Simulation summary

1. hexagonal YAuSn in No. 186, (10-10) face, t$_{film}$ = 16.3 Å: PBE average DOS within approximately ±0.2 eV of the Fermi level 0.384 states/eV per atom
2. Ta2NbGe6 in C222, (001) surface, 20.5 Å film: PBE average DOS within approximately ±0.2 eV of the Fermi level 0.571 states/eV per atom
3. orthorhombic TiW in No. 65, (100) face, t$_{film}$ = 4.7 Å: r2SCAN+SOC average DOS within approximately ±0.2 eV of the Fermi level 1.017 states/eV per atom
4. hexagonal FePd in No. 194, (10-10) face, t$_{film}$ = 4.6 Å: PBEsol average DOS within approximately ±0.2 eV of the Fermi level 0.655 states/eV per atom, spin polarization near the Fermi level -52.30 %, maximum atom-resolved spin moment 3.000 μB
5. Li$_2$AgSn$_2$, film with its surfaces parallel to the (001) planes, about 10 Å thick, orientation given in the ordered crystal's axes, with cadmium in place of the outermost lithium: PBEsol (remark: doubtful) average DOS within approximately ±0.2 eV of the Fermi level 0.533 states/eV per atom
6. eta-Hf$_3$N$_2$, (11-20) face, t$_{film}$ = 11.3 Å: PBE average DOS within approximately ±0.2 eV of the Fermi level 0.472 states/eV per atom
7. orthorhombic ordered Ta$_{0.5}$Nb$_{0.5}$ in No. 65, (010) face, t$_{film}$ = 13.9 Å: PBEsol average DOS within approximately ±0.2 eV of the Fermi level 1.349 states/eV per atom
8. orthorhombic Hf$_2$TiN$_3$ in No. 71, (001) face, t$_{film}$ = 9.4 Å: PBE average DOS within approximately ±0.2 eV of the Fermi level 0.545 states/eV per atom
9. FeB, film with its surfaces parallel to the (001) planes, thickness: approx. 7 Å: RPBE average DOS within approximately ±0.2 eV of the Fermi level 0.784 states/eV per atom, spin polarization near the Fermi level -59.00 %, maximum atom-resolved spin moment 1.706 μB
10. rutile VO$_2$ in No. 136, (100) face, t$_{film}$ = 9.2 Å: PBE average DOS within approximately ±0.2 eV of the Fermi level 0.409 states/eV per atom, spin polarization near the Fermi level 97.90 %, maximum atom-resolved spin moment 1.002 μB
11. TiSi, (010) film, about 10 Å thick, with Zr for the outermost Ti: PBE average DOS within approximately ±0.2 eV of the Fermi level 0.663 states/eV per atom
12. tetragonal La$_2$Ni$_2$In in No. 127, (100) face, t$_{film}$ = 11.3 Å: r2SCAN average DOS within approximately ±0.2 eV of the Fermi level 0.770 states/eV per atom
13. C40 VSi2 in P6422, (0001) surface, 4.2 Å film: PBEsol average DOS within approximately ±0.2 eV of the Fermi level 0.793 states/eV per atom
14. NiAs-type CrSb, (10-10) face, t$_{film}$ = 3.4 Å: LDA average DOS within approximately ±0.2 eV of the Fermi level 1.003 states/eV per atom, spin polarization near the Fermi level 22.52 %, maximum atom-resolved spin moment 3.612 μB
15. CdAl$_2$, film with its surfaces parallel to the (100) planes, thickness ≈ 7 Å, indexed as {110} in the underlying cubic cell, Zn substituted for the outermost Cd: PBEsol average DOS within approximately ±0.2 eV of the Fermi level 0.414 states/eV per atom
16. monoclinic ordered Ta$_{0.8}$Nb$_{0.2}$C in No. 12, (100) face, t$_{film}$ = 18.3 Å: r2SCAN average DOS within approximately ±0.2 eV of the Fermi level 0.275 states/eV per atom
17. AgIn$_2$, film with its surfaces parallel to the (101) planes, about 9 Å thick, with magnesium in place of the outermost indium: revPBE+SOC (remark: doubtful) average DOS within approximately ±0.2 eV of the Fermi level 0.346 states/eV per atom
18. Ti3CN2 in I4/mmm, (001) surface, 19.1 Å film: LDA average DOS within approximately ±0.2 eV of the Fermi level 0.347 states/eV per atom
19. hexagonal ThCu$_2$ in No. 191, (10-11) face, t$_{film}$ = 10.1 Å: optB86b-vdW average DOS within approximately ±0.2 eV of the Fermi level 0.885 states/eV per atom
20. orthorhombic PtGe, (100) face, t$_{film}$ = 8.7 Å: PBE average DOS within approximately ±0.2 eV of the Fermi level 0.447 states/eV per atom
21. orthorhombic NbV$_2$Si$_6$ in No. 21, (001) face, t$_{film}$ = 6.4 Å: PBEsol average DOS within approximately ±0.2 eV of the Fermi level 0.983 states/eV per atom
22. rhombohedral In$_2$NAs in No. 160: r2SCAN average DOS within approximately ±0.2 eV of the Fermi level 0.163 states/eV per atom
23. OsRuB4 in Pmm2, (110) surface, 7.3 Å film: PBE average DOS within approximately ±0.2 eV of the Fermi level 0.300 states/eV per atom
24. hexagonal TaGe$_2$ in No. 180, (0001) face, t$_{film}$ = 6.8 Å: rSCAN average DOS within approximately ±0.2 eV of the Fermi level 0.590 states/eV per atom